Compound & Case & Theory & Remark & Result \\
\hline
near-interface Si vacancy in SiO₂/Si₀.₇₅Ge₀.₂₅(110) with the Si₀.₇₅Ge₀.₂₅ strained to match Si & 8.7 Å into Si₀.₇₅Ge₀.₂₅ from interface no. 1, site having 3 Ge and 1 Si atoms as bonding partners & TASK & one site in one model; one charge is only metastable; the same calculation in HSE06 missed its lab check & thermodynamic charge-state transition energy (-2/-3) from the valence band top of Si₀.₇₅Ge₀.₂₅ 1.11 eV \\
Se on Si's site near the interface of pseudomorphic Si0.75Ge0.25 on Si(001) & 2.0 Å into Si from interface 1, 4-fold Si-coordinated site & TASK & one site in one model; the same calculation in HSE06 missed its lab check & thermodynamic charge-state transition energy (+2/+1) from the valence band top of Si₀.₇₅Ge₀.₂₅ 0.12 eV; thermodynamic charge-state transition energy (+1/0) from the valence band top of Si₀.₇₅Ge₀.₂₅ 0.52 eV \\